{"formula": "α-cristobalite SiO2(101) slab with 4.9 single Si–OH groups per square nanometer of surface", "case": "reaction O-AlMe2* + glycol → O-AlMe(OCH2CH2OH)* + CH4 (co-reactant's ligand exchange; following O-H* + AlMe3 → O-AlMe2* + CH4; the grafted Al is bonded to one O and one OH of the surface), 1.63 nm² cell", "xc": "HSE06-D3(BJ)//r2SCAN+rVV10 with a ωB97M-V cluster correction", "remark": "not checked against measurements; includes a rearrangement of the surface", "pre-reaction adsorption energy (negative = energetically favorable) [eV]": -1.20}